We ran HISS on a regular Si-O bond near the HfO<sub>2</sub>/Si(001) interface (0.4 Å into the Si from interface 1, the upper (001) face of Si against HfO2, total charge 0, reaction: among the atoms of Si-O + HF, a step that breaks Si-O, Hf-O, O-Hf, O-H, Hf-F, Hf-O, O-Hf, Hf-O and Hf-F and forms Si-F, O-H, O-Hf, O-Hf, Hf-O, Hf-O and O-Hf) (remark: one path at one site in one model; a more direct path may be much lower; may include a change elsewhere in the stack; not checked against measurements) and found that its energy of the transition state relative to the neutral site alone and HF in the gas is 2.00 eV.